Q: What does r²SCAN give for an O atom (neighbours Ga at 1.88 Å (which has 4 O), Zn at 2.00 Å (4 O), In at 2.15 Å (6 O); 3.93 Å from the defect) at an O vacancy holding two H (charge 0; as two H on metals; the missing O was bonded to 1 Ga and 2 Zn; nearest metals Zn at 1.7 Å, Ga at 2.2 Å, Zn at 2.6 Å, Zn at 3.3 Å and Ga at 3.7 Å) in InGaZnO4 in a low-density amorphous state at 5.53 g/cm³ (remark: not checked against measurements; a learned potential made the glass; includes a lasting rearrangement of the glass; with the core hole its sign may differ)?
A: The initial-state chemical shift of the O 1s binding energy from its mean in the defect-free film is -0.31 eV and the initial-state chemical shift of the O 1s XPS binding energy from the same atom's defect-free value is -0.70 eV.

Task: estimate the r²SCAN result for an O atom (bonded to 1 In and 3 Zn; 2.57 Å from the defect) at interstitial H (charge -1; as H on metal; nearest metals Zn at 1.7 Å, Zn at 1.7 Å, Zn at 2.5 Å, Zn at 2.7 Å and Zn at 2.8 Å) in a-In-Zn-O (cation ratio In:Zn = 1:3) (remark: not checked against measurements; a learned potential made the glass; usually not the lowest form at this charge; without the cell's charged background, about 0.2 eV higher per unit of positive charge; with the core hole its sign may differ).
Answer: initial-state chemical shift of the O 1s binding energy from its mean in the defect-free film -0.15 eV and initial-state chemical shift of the O 1s XPS binding energy from the same atom's defect-free value -0.17 eV

Q: What does r²SCAN give for an O atom (bonded to 1 In, 1 Ga and 2 Zn; 3.18 Å from the defect) at interstitial H (charge -1; as a hydroxyl; nearest metals Ga at 2.4 Å, Zn at 2.5 Å, Zn at 2.5 Å, In at 2.6 Å and Ga at 2.8 Å) in amorphous multicomponent oxide with In, Ga and Zn cations in a mole ratio of 1:2:1 (remark: not checked against measurements; a learned potential made the glass; metals trap two of the electrons, and in HSE06 such forms are almost never as stable as charge +1; without the cell's charged background, about 0.2 eV higher per unit of positive charge; with the core hole its sign may differ)?
A: The initial-state chemical shift of the O 1s binding energy from its mean in the defect-free film is 0.49 eV and the initial-state chemical shift of the O 1s XPS binding energy from the same atom's defect-free value is -0.15 eV.

Q: What does r²SCAN give for an O atom (bonded to 3 Ga; 3.14 Å from the defect) at interstitial H (charge -1; as a hydroxyl; nearest metals Ga at 2.5 Å, Ga at 2.5 Å, Ga at 2.6 Å, Ga at 2.7 Å and Ga at 2.7 Å) in Ga2O3 in the amorphous phase (remark: not checked against measurements; a learned potential made the glass; metals trap two of the electrons, and in HSE06 such forms are almost never as stable as charge +1; includes a lasting rearrangement of the glass; without the cell's charged background, about 0.2 eV higher per unit of positive charge; with the core hole its sign may differ)?
A: The initial-state chemical shift of the O 1s binding energy from its mean in the defect-free film is -0.11 eV and the initial-state chemical shift of the O 1s XPS binding energy from the same atom's defect-free value is -0.35 eV.